Simulation summary

[HSE06 on r2SCAN geometries] amorphous InGaZnO4 generated with a cooling rate of 3 K/ps, O atom (bonded to 1 In, 1 Ga and 1 Zn; 3.90 Å from the defect) at an O vacancy holding two H (charge +2; as one H on metal and a hydroxyl; the missing O was bonded to 2 In and 2 Zn; nearest metals In at 2.1 Å, In at 2.1 Å, Zn at 2.2 Å, Zn at 2.5 Å and Ga at 3.4 Å) (remark: such values missed their lab check; a learned potential made the glass): C_Q (e²qQ/h) of ¹⁷O = -3.14 MHz